{"formula": "triclinic SrZr7VO16", "sg": "P1, #1", "xc": "r2SCAN0", "computed least direct gap [eV]": 4.55, "density [g/cm³]": 5.54, "energy above competing phases [meV/atom]": 61}
{"formula": "triclinic ZnGa3ON3", "sg": "P1, #1", "xc": "HSE06", "computed least direct gap [eV]": 2.61}